Computed values

r2SCAN meta-GGA run on Pd3CuSn2 (space group Immm) finished: density of states within about 0.2 eV of the Fermi energy = 0.376 states/eV per atom
rVV10 run on ZrSeTe (space group P63mc), on the lattice of MoSeTe finished: density of states within about 0.2 eV of the Fermi energy = 0.978 states/eV per atom, single-crystal elastic constant C11 = 11.73 GPa, single-crystal elastic constant C12 = 107.5 GPa, single-crystal elastic constant C13 = 52.99 GPa, single-crystal elastic constant C33 = 121.4 GPa, single-crystal elastic constant C44 = 9.08 GPa
DFT (PBE) run on B2 ScAl (space group Pm-3m), +4.5% biaxial strain in the (111) plane finished: density of states within about 0.2 eV of the Fermi energy = 0.509 states/eV per atom, ⟨vF⟩ = 4.452 10⁵ m/s, total energy per atom referenced to zero strain = 44.91 meV per atom, average in-plane stress (σxx + σyy)/2 (tensile > 0) = 7.679 GPa
DFT (PBE) run on GaAlBi2 (space group R3m) (remark: doubtful) finished: density of states within about 0.2 eV of the Fermi energy = 0.039 states/eV per atom
DFT (PBE) run on Nb6AlSb (space group Pm-3), +1% uniaxial strain along [111] finished: density of states within about 0.2 eV of the Fermi energy = 1.378 states/eV per atom, total energy per atom referenced to zero strain = 0.428 meV per atom, σ (uniaxial, tension positive) = 1.047 GPa
DFT-LDA run on fcc iron (remark: not the ground state) finished: density of states within about 0.2 eV of the Fermi energy = 1.541 states/eV per atom, ⟨vF⟩ = 3.948 10⁵ m/s, maximum local spin moment = 0.001 μB, spin polarization near EF = -5.70 % [experimental value: ordered moment 0.7 μB (γ (fcc), for Fe, approximate, metastable γ-Fe at low temperature)]
r2SCAN meta-GGA run on La2NiSiO6 (space group P4/mmm), at 9 GPa (remark: not the ground state) finished: density of states within about 0.2 eV of the Fermi energy = 0.125 states/eV per atom, spin polarization near EF = -69.51 %, maximum local spin moment = 1.478 μB
revPBE run on VGeSi (space group F222) finished: density of states within about 0.2 eV of the Fermi energy = 0.613 states/eV per atom
revTPSS run on TiTaSiGe (space group Pmmm), -1% biaxial strain in the (010) plane finished: density of states within about 0.2 eV of the Fermi energy = 0.456 states/eV per atom
DFT (PBE) run on AgSn2 (space group Fm-3m) (remark: doubtful) finished: density of states within about 0.2 eV of the Fermi energy = 0.575 states/eV per atom, ⟨vF⟩ = 9.934 10⁵ m/s
PBE+SOC run on W2CuAl5 (space group P4/mmm) (remark: doubtful) finished: density of states within about 0.2 eV of the Fermi energy = 0.128 states/eV per atom
DFT-LDA run on SrFe2ZrO6 (space group P4/mmm), at 6 GPa finished: density of states within about 0.2 eV of the Fermi energy = 0.559 states/eV per atom, spin polarization near EF = -60.14 %, maximum local spin moment = 1.308 μB
r2SCAN meta-GGA run on platinum dibismuthide (PtBi2) (space group P31m), -1% biaxial strain in the (0001) plane finished: density of states within about 0.2 eV of the Fermi energy = 0.354 states/eV per atom
PBE+D2 run on MnFe2Co (space group Pmmm) (remark: doubtful) finished: density of states within about 0.2 eV of the Fermi energy = 1.051 states/eV per atom, ⟨vF⟩ = 2.924 10⁵ m/s, spin polarization near EF = -21.02 %, maximum local spin moment = 2.255 μB
DFT (PBE) run on Zr2NCl (space group P-6m2) finished: density of states within about 0.2 eV of the Fermi energy = 0.369 states/eV per atom, ⟨vF⟩ = 3.959 10⁵ m/s
DFT (PBE) run on InGaSe3 (space group R32) (remark: doubtful) finished: density of states within about 0.2 eV of the Fermi energy = 0.035 states/eV per atom
PBE+rVV10L run on Li2MnCoP2 (space group P-4m2), -1% biaxial strain in the (001) plane finished: density of states within about 0.2 eV of the Fermi energy = 0.569 states/eV per atom, total energy per atom referenced to zero strain = 1.659 meV per atom, average in-plane stress (σxx + σyy)/2 (tensile > 0) = -1.989 GPa
DFT (PBE) run on B2 ScMg finished: density of states within about 0.2 eV of the Fermi energy = 1.237 states/eV per atom, ⟨vF⟩ = 3.202 10⁵ m/s, Hill shear modulus = 29.47 GPa, VRH Young's modulus = 73.87 GPa, single-crystal elastic constant C11 = 65.21 GPa, single-crystal elastic constant C12 = 42.31 GPa
r2SCAN meta-GGA run on PdIr (space group R-3m), -2.4% biaxial strain in the (0001) plane finished: density of states within about 0.2 eV of the Fermi energy = 1.258 states/eV per atom, ⟨vF⟩ = 4.002 10⁵ m/s, total energy per atom referenced to zero strain = 31.62 meV per atom, average in-plane stress (σxx + σyy)/2 (tensile > 0) = -15.05 GPa
DFT (PBEsol) run on TiSe2, sheet, +1% biaxial strain in its plane finished: density of states within about 0.2 eV of the Fermi energy = 0.287 states/eV per atom, total energy per atom referenced to zero strain = 1.455 meV per atom, avg. in-plane σ2D (tension > 0) = 0.694 N/m
revPBE run on PdPtTe2 (space group P-3m1) finished: density of states within about 0.2 eV of the Fermi energy = 0.535 states/eV per atom
RPBE run on RuCoCl6, two-dimensional crystal finished: density of states within about 0.2 eV of the Fermi energy = 0.800 states/eV per atom, spin polarization near EF = -96.37 %, maximum local spin moment = 0.728 μB
optB88-vdW run on ZrWPBr (space group Pmm2) finished: density of states within about 0.2 eV of the Fermi energy = 0.325 states/eV per atom, ⟨vF⟩ = 4.931 10⁵ m/s
DFT (PBEsol) run on Ca7La (space group P-6m2), -2% biaxial strain in the (0001) plane finished: density of states within about 0.2 eV of the Fermi energy = 1.464 states/eV per atom, total energy per atom referenced to zero strain = 5.886 meV per atom, average in-plane stress (σxx + σyy)/2 (tensile > 0) = -1.071 GPa
RPBE run on Ba2TiRuO6 (space group Fm-3m) finished: density of states within about 0.2 eV of the Fermi energy = 0.249 states/eV per atom, spin polarization near EF = -90.92 %, maximum local spin moment = 1.300 μB
r2SCAN meta-GGA run on NaCu2 (space group P6/mmm) finished: density of states within about 0.2 eV of the Fermi energy = 0.272 states/eV per atom
DFT (PBE) run on TaSi (space group I41md) finished: density of states within about 0.2 eV of the Fermi energy = 0.827 states/eV per atom, ⟨vF⟩ = 2.450 10⁵ m/s, Hill shear modulus = 44.90 GPa, VRH Young's modulus = 123.7 GPa, single-crystal elastic constant C11 = 219.8 GPa, single-crystal elastic constant C12 = 183.1 GPa
r2SCAN meta-GGA run on CoAgAl2 (space group P4/mmm), -3.6% biaxial strain in the (001) plane finished: density of states within about 0.2 eV of the Fermi energy = 0.295 states/eV per atom, ⟨vF⟩ = 7.480 10⁵ m/s, spin polarization near EF = 35.05 %, maximum local spin moment = 0.530 μB
RPBE run on HfZrNi2Si4 (space group Pm), -3% biaxial strain in the (001) plane finished: density of states within about 0.2 eV of the Fermi energy = 0.250 states/eV per atom
revPBE run on Sc2TlBi3 (space group P-6m2) finished: density of states within about 0.2 eV of the Fermi energy = 0.676 states/eV per atom
DFT (PBE) run on HfRuP (space group P-62m), -3% biaxial strain in the (11-20) plane finished: density of states within about 0.2 eV of the Fermi energy = 0.553 states/eV per atom
DFT-LDA run on AuGa3 (space group Amm2) finished: density of states within about 0.2 eV of the Fermi energy = 0.365 states/eV per atom, ⟨vF⟩ = 10.28 10⁵ m/s